Simulation summary

B1 SrTe was studied in diffusion Monte Carlo on cohesion (with LDA's fixed nodes, against r2SCAN), where its diffusion Monte Carlo correction to the cohesive energy equals 0.04 eV per atom.
As2 O6 Sr1 (space group P-31m) was studied in diffusion Monte Carlo on cohesion (with LDA's fixed nodes, against r2SCAN), where its diffusion Monte Carlo correction to the cohesive energy equals 0.03 eV per atom.
Within diffusion Monte Carlo on cohesion (with LDA's fixed nodes, against r2SCAN+rVV10), Ca2 Cl1 N1 (space group R-3m) is found to have a diffusion Monte Carlo correction to the cohesive energy of -0.28 eV per atom.
F3 Sc1 (space group Pm-3m) was studied in diffusion Monte Carlo on cohesion (with LDA's fixed nodes, against r2SCAN), where its diffusion Monte Carlo correction to the cohesive energy equals 0.02 eV per atom.
cubic Y2O3 (space group Ia-3) was studied in diffusion Monte Carlo on cohesion (with LDA's fixed nodes, against r2SCAN), where its diffusion Monte Carlo correction to the cohesive energy equals 0.12 eV per atom.
AlPS4 (space group P222) was studied in diffusion Monte Carlo on cohesion (with LDA's fixed nodes, against r2SCAN+rVV10), where its diffusion Monte Carlo correction to the cohesive energy equals -0.14 eV per atom.
B2 Ba2 O6 Sr1 (space group C2/m) was studied in diffusion Monte Carlo on cohesion (with LDA's fixed nodes, against r2SCAN), where its diffusion Monte Carlo correction to the cohesive energy equals -0.10 eV per atom.
Ba6ZrO8 (space group Fm-3m) was studied in diffusion Monte Carlo on cohesion (with LDA's fixed nodes, against r2SCAN), where its diffusion Monte Carlo correction to the cohesive energy equals -0.07 eV per atom.
Within diffusion Monte Carlo on cohesion (with LDA's fixed nodes, against r2SCAN), As1 Cs1 O6 Te1 (space group P312) is found to have a diffusion Monte Carlo correction to the cohesive energy of -0.11 eV per atom.
Within diffusion Monte Carlo on cohesion (with LDA's fixed nodes, against r2SCAN), Ba2 C1 Cl2 N2 (space group C2/m) is found to have a diffusion Monte Carlo correction to the cohesive energy of -0.03 eV per atom.
Ba2 O6 Sr1 Te1 (space group R-3) was studied in diffusion Monte Carlo on cohesion (with LDA's fixed nodes, against r2SCAN), where its diffusion Monte Carlo correction to the cohesive energy equals -0.17 eV per atom.
Ba4AsBr5 (space group Immm) was studied in diffusion Monte Carlo on cohesion (with LDA's fixed nodes, against r2SCAN+rVV10), where its diffusion Monte Carlo correction to the cohesive energy equals -0.12 eV per atom.
Within diffusion Monte Carlo on cohesion (with LDA's fixed nodes, against r2SCAN+rVV10), rock-salt BaSe is found to have a diffusion Monte Carlo correction to the cohesive energy of -0.21 eV per atom.
fluorite CaF2 was studied in diffusion Monte Carlo on cohesion (with LDA's fixed nodes, against r2SCAN), where its diffusion Monte Carlo correction to the cohesive energy equals -0.11 eV per atom.
Within diffusion Monte Carlo on cohesion (with LDA's fixed nodes, against r2SCAN+rVV10), Al2 Mg3 Se6 (space group R-3m) is found to have a diffusion Monte Carlo correction to the cohesive energy of -0.10 eV per atom.
Within diffusion Monte Carlo on cohesion (with LDA's fixed nodes, against r2SCAN), ordered Ba0.25Sr0.75SiO3 (space group C2) is found to have a diffusion Monte Carlo correction to the cohesive energy of -0.02 eV per atom.
Sc2 Se3 (space group Fddd) was studied in diffusion Monte Carlo on cohesion (with LDA's fixed nodes, against r2SCAN+rVV10), where its diffusion Monte Carlo correction to the cohesive energy equals -0.29 eV per atom.
Al2 S2 Se1 (space group Cc) was studied in diffusion Monte Carlo on cohesion (with LDA's fixed nodes, against r2SCAN+rVV10), where its diffusion Monte Carlo correction to the cohesive energy equals -0.12 eV per atom.
Within diffusion Monte Carlo on cohesion (with LDA's fixed nodes, against r2SCAN+rVV10), O2 Se1 (space group P42/mbc) is found to have a diffusion Monte Carlo correction to the cohesive energy of -0.25 eV per atom.
ilmenite NaSbO3 (space group R-3) was studied in diffusion Monte Carlo on cohesion (with LDA's fixed nodes, against r2SCAN+rVV10), where its diffusion Monte Carlo correction to the cohesive energy equals -0.01 eV per atom.
Within diffusion Monte Carlo on cohesion (with LDA's fixed nodes, against r2SCAN), I3 Na1 O8 (space group P-4) is found to have a diffusion Monte Carlo correction to the cohesive energy of -0.18 eV per atom.
YAP (YAlO3) was studied in diffusion Monte Carlo on cohesion (with LDA's fixed nodes, against r2SCAN), where its diffusion Monte Carlo correction to the cohesive energy equals 0.05 eV per atom.
Within diffusion Monte Carlo on cohesion (with LDA's fixed nodes, against r2SCAN), Na1 Sb1 Se2 (space group R-3m) is found to have a diffusion Monte Carlo correction to the cohesive energy of 0.01 eV per atom.
Within diffusion Monte Carlo on cohesion (with LDA's fixed nodes, against r2SCAN), Cs2 F6 Si1 (space group Fm-3m) is found to have a diffusion Monte Carlo correction to the cohesive energy of 0.06 eV per atom.